Computed values

[PET-MAD-S 1.6 (machine-learned potential)] cadmium silicon arsenide (CdSiAs2) (R3m), +2.4% isotropic strain within the (0001) plane: cell volume per atom = 25.8 Å3/atom